Computed values

Hf₂PdNi₃Al₂ (space group P3m1), (11-20)-oriented surface, film 4.1 angstroms in thickness
functional: r²SCAN
WF: 4.40 eV

Pd3Sb2S2 (space group I213), neutral Sb-on-S antisite, 28-atom cell
functional: MN12-SX
average DOS within approximately ±0.4 eV of the Fermi level: 0.249 states/eV per atom

KScSe₂ (space group R-3m), (11-20)-oriented surface, film 3.9 angstroms in thickness
functional: r²SCAN
surface energy σ: 0.36 J/m²

Rb₂WClI₄Br (space group I4mm)
functional: mBEEF
enthalpy of formation: -1.00 eV atom⁻¹